Simulation summary

When PH* dissociation to H* and P* on the Si-terminated Mo$_{3}$Si(110) surface is calculated with r2SCAN+rVV10//rev-vdW-DF2 (remark: the same calculation in rev-vdW-DF2 missed its lab check), the activation barrier from the adsorbed reactant is 0.23 eV.

We ran r2SCAN+rVV10//rev-vdW-DF2 on CCCC* → 2 C2* on the Si-terminated IrSi(011) surface (b < a < c) (remark: the same calculation in rev-vdW-DF2 missed its lab check) and found that its activation barrier from the adsorbed reactant is 1.75 eV.

When the reaction Al(CH3CH(CH2)CH3)Br2* → AlBr2* + CH3CH(CH2)CH3* on Al-terminated Al3Ti(110) is calculated with rev-vdW-DF2 (remark: this method missed its lab check), the activation barrier from the adsorbed reactant is 0.43 eV and the energy of the transition state relative to the gas-phase reactant is -1.58 eV.

When the dissociation of adsorbed CH$_{2}$NH$_{2}$ into adsorbed CH$_{2}$ and NH$_{2}$ on the Si-terminated NiSi$_{2}$(111) surface is calculated with RPBE//rev-vdW-DF2, the activation barrier from the adsorbed reactant is 1.08 eV.

We ran rev-vdW-DF2 on Al(Me-amd)(C$_{2}$H$_{5}$)(ads) → Al(C$_{2}$H$_{5}$)(ads) + Me-amd(ads) on Al$_{3}$Sc(111) (Al/Sc-terminated) (Me-amd: N,N'-dimethylacetamidinate) (remark: this method missed its lab check; DFT didn't follow the whole path) and found that its activation barrier from the adsorbed reactant is 0.34 eV.

When Me-amd* + SiH$_{3}$* formation from SiH$_{3}$N(C(CH$_{3}$)(NCH$_{3}$))(CH$_{3}$)* on a (10-15)-oriented Ru surface (Me-amd: N,N'-dimethylacetamidinate) is calculated with rev-vdW-DF2 (remark: this method missed its lab check; it probably has a faster way to split; further bonds break past the saddle), the activation barrier from the adsorbed reactant is 0.88 eV and the energy of the transition state relative to the gas-phase reactant is -3.82 eV.

When the reaction Ni(CH3NC(CH3)NCH2)* → Ni* + CH3NC(CH3)NCH2* on Ni/Si-terminated NiSi(111) is calculated with RPBE//rev-vdW-DF2 (remark: the saddle has no imaginary mode on a rigid slab), the activation barrier from the adsorbed reactant is 1.14 eV.

We ran RPBE//rev-vdW-DF2 on the reaction MoCp(CO)2(NO)* → MoCp(CO)2* + NO* on Mo(110) precovered with 4.6 H per nm² (supercell area of 1.75 nm²) (remark: only an estimate, as no saddle converged) and found that its activation barrier from the adsorbed reactant is 0.68 eV, its energy of the transition state relative to the gas-phase reactant is -2.74 eV and its energy of the transition state less that on the clean surface, both relative to the gas is 0.21 eV.

We ran r2SCAN+rVV10//rev-vdW-DF2 on BCl$_{3}$* → BCl$_{2}$* + Cl* on Co(0001) (remark: the same calculation in rev-vdW-DF2 missed its lab check) and found that its activation barrier from the adsorbed reactant is 0.03 eV and its energy of the transition state relative to the gas-phase reactant is -1.47 eV.

We ran r2SCAN+rVV10//rev-vdW-DF2 on the reaction Ti(CH3CH(CH3)OH)(CH3CH(CH3)O)3(NH2)* → Ti(CH3CH(CH3)O)3(NH2)* + CH3CH(CH3)OH* on N/Ti-terminated TiN(100) (remark: the same calculation in rev-vdW-DF2 missed its lab check) and found that its activation barrier from the adsorbed reactant is 0.75 eV.

When the dissociation of adsorbed SiClF into adsorbed SiF and Cl on the Co/Si-terminated CoSi(100) surface is calculated with optB88-vdW//rev-vdW-DF2 (remark: the same calculation in rev-vdW-DF2 missed its lab check; the saddle has no imaginary mode on a rigid slab), the activation barrier from the adsorbed reactant is 0.38 eV.

We ran optB88-vdW//rev-vdW-DF2 on the reaction Al(N(CH3)2)(CH3)* → Al(CH3)* + N(CH3)2* on W(110) (remark: the same calculation in rev-vdW-DF2 missed its lab check) and found that its activation barrier from the adsorbed reactant is 0.32 eV.

We ran optB88-vdW//rev-vdW-DF2 on CHCO(ads) → CH(ads) + CO(ads) on Rh(211) (remark: the same calculation in rev-vdW-DF2 missed its lab check) and found that its activation barrier from the adsorbed reactant is 0.64 eV.

We ran optB88-vdW//rev-vdW-DF2 on the dissociation of adsorbed IrI3 into adsorbed IrI2 and I on the Al/Ir-terminated IrAl(110) surface (remark: the same calculation in rev-vdW-DF2 missed its lab check) and found that its activation barrier from the adsorbed reactant is 0.04 eV.

We ran rev-vdW-DF2 on CH$_{3}$CH$_{2}$C(O)CHCHCHCH* → CH$_{3}$CHC(O)CHCHCHCH* + H* on Ni(111) (remark: this method missed its lab check) and found that its activation barrier from the adsorbed reactant is 0.39 eV.

When the reaction CH3NCH2* → CH2NCH2* + H* on Al/Co-terminated CoAl(110) is calculated with RPBE//rev-vdW-DF2, the activation barrier from the adsorbed reactant is 0.83 eV and the energy of the transition state relative to the gas-phase reactant is -0.12 eV.

When the reaction cyclo[CH2CH2CH2CH2CH2CH2CH2CH]* → cyclo[CH2CH2CH2CH2CH2CH2CHCH]* + H* on Cu(111) is calculated with RPBE//rev-vdW-DF2, the activation barrier from the adsorbed reactant is 0.52 eV.

We ran optB88-vdW//rev-vdW-DF2 on the elementary step CH$_{3}$C(C)CH$_{2}$* → CH$_{2}$C(C)CH$_{2}$* + H* on β-Mo$_{2}$N(001) (Mo/N termination) (remark: the same calculation in rev-vdW-DF2 missed its lab check) and found that its activation barrier from the adsorbed reactant is 0.43 eV.

When the surface reaction SiClN(CH$_{3}$)$_{2}$_ads → N(CH$_{3}$)$_{2}$_ads + SiCl_ads on tetragonal MoSi$_{2}$(112), Si termination is calculated with rev-vdW-DF2 (remark: this method missed its lab check), the activation barrier from the adsorbed reactant is 0.16 eV.

When Al–Cl bond cleavage (Al(Me-amd)Cl* → Al(Me-amd)* + Cl*) on the Al/Rh termination of RhAl(110) (Me-amd: N,N'-dimethylacetamidinate) is calculated with RPBE//rev-vdW-DF2, the activation barrier from the adsorbed reactant is 0.08 eV.

We ran optB88-vdW//rev-vdW-DF2 on SiN* → N* + Si* on Ir(111) (remark: the same calculation in rev-vdW-DF2 missed its lab check) and found that its activation barrier from the adsorbed reactant is 0.22 eV.

We ran RPBE//rev-vdW-DF2 on the SiHI* → SiI* + H* step on the Si-terminated PtSi(011) slab (axes b < a < c) and found that its activation barrier from the adsorbed reactant is 0.45 eV.

We ran optB88-vdW//rev-vdW-DF2 on the reaction NiHCl* → NiCl* + H* on Al/Ni-terminated NiAl(110) (remark: the same calculation in rev-vdW-DF2 missed its lab check) and found that its activation barrier from the adsorbed reactant is 0.31 eV.

We ran optB88-vdW//rev-vdW-DF2 on the surface reaction Ta(NH$_{2}$)(HI)I$_{3}$* → Ta(NH$_{2}$)I$_{3}$* + HI* on the N termination of ε-phase TaN(10-11) (remark: the same calculation in rev-vdW-DF2 missed its lab check; further bonds break past the saddle) and found that its activation barrier from the adsorbed reactant is 0.20 eV.